{"formula": "clean NiO(100)", "case": "ligand transfer O* + SOCl2 → O-SOCl* + Cl*, which hands Cl to a top Ni atom (originally bonded to 5 O), periodic surface cell, 1.38 nm² in area", "xc": "rev-vdW-DF2//r2SCAN+rVV10", "remark": "not checked against measurements", "ΔE from the separated reactants to the product [eV]": -1.41}
{"formula": "reaction MoI* + H* → Mo* + HI* on Mo/N-terminated β-Mo2N(001)", "xc": "rev-vdW-DF2", "remark": "this method puts whole depositions too far uphill", "reaction energy for separately adsorbed reactants and products [eV]": 2.21}
{"formula": "fragmentation of adsorbed CH2NH2 into CH2 and NH2 adspecies on Al-terminated Al3Ta(110)", "xc": "optB88-vdW//rev-vdW-DF2", "remark": "not checked against measurements", "reaction energy for separately adsorbed reactants and products [eV]": -0.74}
{"formula": "methyl-functionalized amorphous SiO2 (model of SiOCH) with 2.8 Si-CH3/nm² and 1.4 OH/nm²", "case": "reaction O-H* + Ru(EtCp)(dmpd) → O-Ru(EtCp)* + Hdmpd (Ru(EtCp)(dmpd) = (2,4-dimethylpentadienyl)(ethylcyclopentadienyl)ruthenium) at a full inhibitor layer of acetic acid (bound by AcOH + OH* → C2H3O2* + H2O; 0.7 per nm²), 1.45 nm² of surface per supercell", "xc": "HSE06-D3(BJ)//r2SCAN+rVV10", "remark": "not checked against measurements; one patch of a glass that a learned potential made; the slab may have a lower form", "reaction energy before product desorption, relative to the separated reactants [eV]": 0.34, "E(separated products) − E(separated reactants) [eV]": 1.63}
{"formula": "Si2H6* → SiH3SiH2* + H* on Ru(0001) precovered with 11.8 O/nm²", "case": "slab area 1.02 × 10⁻¹⁴ cm² per cell", "xc": "rev-vdW-DF2", "remark": "not checked against measurements; it may split as it lands", "reaction energy for separately adsorbed reactants and products [eV]": -0.67}
{"formula": "Langmuir–Hinshelwood step WF5* + AlH3F* → WHF5* + AlH2F* on W(110)", "xc": "r2SCAN+rVV10//rev-vdW-DF2", "remark": "this method puts whole depositions too far uphill", "reaction energy for separately adsorbed reactants and products [eV]": 0.97}
{"formula": "the reaction MoH2* → MoH* + H* on Mo(111)", "xc": "rev-vdW-DF2", "remark": "this method puts whole depositions too far uphill", "reaction energy for separately adsorbed reactants and products [eV]": 0.15}
{"formula": "reaction Ru(acac)* + H* → Ru* + Hacac* on Al-terminated RuAl(100)", "case": "Hacac: acetylacetone (enol), acac: acetylacetonate", "xc": "RPBE//rev-vdW-DF2", "remark": "this method puts whole depositions too far uphill", "reaction energy for separately adsorbed reactants and products [eV]": 0.39}
{"formula": "hydrogen-terminated silicon (110) with one Si-H bond per top-layer atom", "case": "etch step (*Si)(*SiH)SiH2 + H(g) → (*Si)SiH3 + *SiH• (H• breaking the Si-Si chain bond; once the site has reacted with 1 H2), simulation box with 1.25 nm² in-plane area", "xc": "RPBE//r2SCAN+rVV10", "remark": "not checked against measurements", "reaction energy from separated reactants to product at the most favorable site found [eV]": -0.73}
{"formula": "bond scission in adsorbed N2H4 to give 2 NH2* on the N/Ti-terminated surface of TiN(100)", "xc": "rev-vdW-DF2", "remark": "not checked against measurements", "reaction energy for separately adsorbed reactants and products [eV]": -1.46}
{"formula": "cleavage of hydrogen from surface-bound AlH3F, with AlH2F and H both staying adsorbed, on Al3Ti(110) terminated by aluminum", "xc": "optB88-vdW//rev-vdW-DF2", "remark": "this method puts whole depositions too far uphill", "reaction energy for separately adsorbed reactants and products [eV]": -0.09}
{"formula": "a-Si3N4 with 4.3 NH2/nm² and 4.3 NH/nm²", "case": "reaction [CHO2]* + HfCl4 → Cl* + [CHO2]HfCl3 at a full inhibitor layer of HCOOH (bound by HCOOH + NH2* → CHO2* + NH3; 4.3 per nm²), less one molecule per cell,, 1.16 nm² of surface per supercell", "xc": "rev-vdW-DF2//r2SCAN+rVV10", "remark": "not checked against measurements; its edge-sharing tetrahedra may be unusually reactive; one patch of a glass that a learned potential made; the slab has a lower form", "reaction energy before product desorption, relative to the separated reactants [eV]": -0.63, "E(separated products) − E(separated reactants) [eV]": 0.29}
{"formula": "reaction of adsorbed Al(N(CH3)2)3 with adsorbed IrF6 to give adsorbed Al(N(CH3)2)3F and IrF5 on the Al/Ir-terminated (110) surface of IrAl", "xc": "r2SCAN+rVV10//rev-vdW-DF2", "remark": "this method puts whole depositions too far uphill; the surface itself rearranges", "reaction energy for separately adsorbed reactants and products [eV]": -2.55}
{"formula": "bare (111) face of platinum", "case": "reaction butanal → C4H7O* + H* (by C-H scission), 1.07 nm² of surface per supercell", "xc": "r2SCAN+rVV10", "remark": "not checked against measurements; its electronic state is in doubt", "reaction energy before product desorption, relative to the separated reactants [eV]": -1.82}
{"formula": "fragmentation of adsorbed SiI2OCH3 into CH3O and SiI2 adspecies on Si-terminated TaSi2(10-12)", "xc": "rev-vdW-DF2", "remark": "not checked against measurements", "reaction energy for separately adsorbed reactants and products [eV]": 0.04}
{"formula": "amorphous HfO2 with 6.7 OH/nm²", "case": "reaction O-H* + HfCp(NMe2)3 → O-Hf(C5H5)(NMe2)2* + HNMe2 (HfCp(NMe2)3 = (cyclopentadienyl)tris(dimethylamido)hafnium) at a full inhibitor layer of butylamine (bound by BuNH2 + OH* → C4H10N* + H2O; 4.2 per nm²), less one molecule per cell,, 1.19 nm² of surface per supercell", "xc": "rev-vdW-DF2//r2SCAN+rVV10", "remark": "not checked against measurements; a surface atom is drawn up, over an unknown barrier; one patch of a glass that a learned potential made", "reaction energy before product desorption, relative to the separated reactants [eV]": 0.04}
{"formula": "amorphous Al2O3 with 7.2 OH/nm²", "case": "reaction [CH3S]* + Mo(CO)6 → [CH3S]Mo(CO)5* + CO at a full inhibitor layer of methanethiol (bound by MeSH + OH* → CH3S* + H2O; 4.5 per nm²), less one molecule per cell,, 1.11 nm² of surface per supercell", "xc": "r2SCAN+rVV10", "remark": "not checked against measurements; one patch of a glass that a learned potential made; the slab has a lower form", "reaction energy before product desorption, relative to the separated reactants [eV]": -0.27, "E(separated products) − E(separated reactants) [eV]": -0.11}
{"formula": "decomposition of adsorbed SiOC(CF3)(CHC(CF3)(O)) to adsorbed hexafluoroacetylacetonate and an adsorbed silicon atom on Rh(211)", "case": "hfac: hexafluoroacetylacetonate", "xc": "optB88-vdW//rev-vdW-DF2", "remark": "not checked against measurements", "reaction energy for separately adsorbed reactants and products [eV]": 0.35}
{"formula": "the reaction Ti(CH3)Cl2* → Ti(CH3)Cl* + Cl* on Al-terminated γ-TiAl(110)", "xc": "RPBE//rev-vdW-DF2", "remark": "this method puts whole depositions too far uphill; may include the slab's own magnetism", "reaction energy for separately adsorbed reactants and products [eV]": 0.28}
{"formula": "the reaction H2O* + Cl* → HCl* + OH* on Ir(111)", "xc": "optB88-vdW//rev-vdW-DF2", "remark": "not checked against measurements", "reaction energy for separately adsorbed reactants and products [eV]": 1.34}
{"formula": "SiHI2* → SiHI* + I* on the Si-terminated C54-TiSi2(111) surface", "xc": "rev-vdW-DF2", "remark": "not checked against measurements", "reaction energy for separately adsorbed reactants and products [eV]": -0.24}
{"formula": "the reaction CH3CH(CH3)NCHC* → CH3C(CH3)NCHC* + H* on Si-terminated CoSi2(111)", "xc": "RPBE//rev-vdW-DF2", "remark": "not checked against measurements", "reaction energy for separately adsorbed reactants and products [eV]": 0.38}
{"formula": "elementary step SiH3Cl* → SiH2Cl* + H* on NiSi(111) (Ni/Si termination, Si precoverage 2.6 nm⁻²)", "case": "slab area 1.16 × 10⁻¹⁴ cm² per cell", "xc": "r2SCAN+rVV10//rev-vdW-DF2", "remark": "not checked against measurements", "reaction energy for separately adsorbed reactants and products [eV]": -0.87}
{"formula": "CH3CH2CH2CH2* → CH3CH2CH2CH* + H* on Al/Ni-terminated NiAl(110)", "xc": "optB88-vdW//rev-vdW-DF2", "remark": "not checked against measurements", "reaction energy for separately adsorbed reactants and products [eV]": 0.39}